Crystal	Case	Method	Remark	Result
Pca2₁ HfO2 with 6.25% Sm on cation sites, compensated by vacancies on 1.56% of O sites	unstressed, one Hf30Sm2O63 SQS, uniform polarization inversion, polar → tetragonal → reversed polar	r2SCAN	the same calculation in r2SCAN+rVV10 missed its lab check; the tetragonal structure is distorted; real films switch at far lower fields	theoretical intrinsic coercivity from the steepest slope of the polarization-reversal path, forward 14.8 MV/cm; backward intrinsic coercive field (maximum-slope estimate from the switching path) 10.7 MV/cm
single Sc atom on freestanding pristine monolayer 1H-WSe2	adatom at its binding site	r2SCAN+rVV10	this method missed its lab check	distance from the sheet's mid-plane 3.51 Å
bare Mo(110)	O atom (bonded to C, and to 2 Mo of the surface; one of 2 alike) of intact adsorbed tricarbonyl(1,3-cyclohexadiene)ruthenium, coverage 0.89 per nm²	r2SCAN on r2SCAN+rVV10 geometries	-	ground-state partial charge on O from Bader analysis -1.17 e; final-state Bader charge of O, including the core-hole charge -0.77 e; Bader electron gain ΔN of the adsorbate in response to core ionization (overestimates the transferred charge) 0.79
SiMeCl3 adsorbed on bare Si(100), with buckled dimers (p(2×2))	undissociated, 0.85 molecules/nm²	HSE06-D3//r2SCAN+rVV10	the same calculation in r2SCAN+rVV10 missed its lab check; at best metastable, as a reacted form is lower in r2SCAN+rVV10	ΔE_ads (negative means binding) -0.68 eV
methylated amorphous SiO2 with 2.8 × 10¹⁴ Si-CH3/cm² and 1.4 × 10¹⁴ OH/cm² (SiOCH model)	(1-ethyl-1,4-cyclohexadiene)(ethylbenzene)ruthenium adsorbed on a full inhibitor layer of butylphosphonic acid (bound by BuPO3H2 + OH* → PC4H10O3* + H2O; 0.7 per nm²), at a gas pressure of 10 Pa, in a 1.45 nm² simulation cell	transition-state theory on rev-vdW-DF2//r2SCAN+rVV10	not checked against measurements; one patch of a glass that a learned potential made; the slab may have a lower form; with estimated vibrations	log10 of the equilibrium fractional coverage by the intact molecule at 250 °C, ignoring reactions -7.9
hydrogen substituting for oxygen (H_O) in a-InGaZnO4 at a low density of 4.75 g/cm³	charge +1, H coordinated by Ga at 1.58 Å and In at 2.43 Å, nearest-neighbour O of H at 2.68 Å	r2SCAN	a learned potential made the glass; this method's wavenumbers just missed their lab check	ω_max of H (harmonic) 1810 cm-1; H Bader charge -0.45 e
gas-phase reaction RhCl(CO)2 → RhCl(CO) + CO	-	PBE0-D3(BJ)	not checked against measurements; spin-orbit coupling is treated only roughly	bond dissociation enthalpy at 298 K 196.3 kJ mol⁻¹; ΔrS(298 K, 1 bar) 142 J/(mol K)
NiAl (110) surface, bare before adsorption, with 17.3 × 10¹⁴ H atoms/cm² adsorbed	0.92 nm² supercell	r2SCAN+rVV10	-	q_Al from Bader analysis before modification, averaged over surface Al that will bond to 2 added H 1.51 e; mean net atomic charge (Bader) after modification, surface Al with 2 added H neighbours 2.10 e; mean Al–Ni back-bond length before modification, for back bonds that stay intact, surface Al bonded to 2 of the added H 2.508 Å; dbb(Al–Ni), mean over intact back bonds, after modification, surface Al bonded to 2 added H 2.452 Å
*Al(CH3)2Cl + *TiI4 → *Al(CH3)2ClI + *TiI3 on Al-terminated Al3Ti(110)	-	harmonic transition-state theory on rev-vdW-DF2	this method missed its lab check on barriers; close to its periodic image, so may depend on the cell's size; only an estimate, as no saddle converged	lg(k_rev/s⁻¹) at 300 °C, site-normalised, unit coverages 9.1
RhH(PF3)3 adsorbed on Si-terminated MnP-type RhSi(011) (axes b < a < c)	-	rev-vdW-DF2	this method missed its lab check	formation energy ΔEf with respect to solid rhodium and gaseous HF, PH3 and H2 -7.87 eV
amorphous In-Ga-Zn oxide (In:Ga:Zn = 4:1:1)	In atom (bonded to 5 O; 3.45 Å from the defect) at an O vacancy holding one H (charge -1; as H on metal; the missing O was bonded to 4 In; nearest metals In at 1.8 Å, In at 2.0 Å, In at 2.6 Å, In at 2.8 Å and In at 3.4 Å)	r2SCAN	not checked against measurements; a learned potential made the glass; it may ionize in a larger cell; metals trap two of the electrons, and in HSE06 such forms are almost never as stable as charge +1; without the cell's charged background, about 0.2 eV higher per unit of positive charge; with the core hole its sign may differ	initial-state In 1s core-level shift (CLS) from the mean In binding energy in the defect-free film 0.68 eV; initial-state ΔBE(In 1s) vs. the same atom without the defect 0.16 eV
defect complex V_O + 2 H near the heterointerface of an amorphous Al2O3 film on amorphous InGa3Zn2O8	within non-crystalline InGa3Zn2O8, 0.3 Å from interface no. 1	HSE06	one site in one model; includes a wider rearrangement of the stack; a lower structure may be missing; the passivant doesn't stay bonded at the defect; a nearby site is lower; a lower state of another sort isn't counted; an unsure charge correction; its depth differs with its charge; not checked against measurements	interstitial-H binding energy (positive if bound) relative to 2 separate H_i 5.5 Å into amorphous InGa3Zn2O8, Fermi energy at the a-InGa3Zn2O8 VBM -2.28 eV; E_bind (>0 if bound) with respect to 2 separate H_i at 5.5 Å inside a-InGa3Zn2O8, EF at the a-InGa3Zn2O8 mid-gap -2.28 eV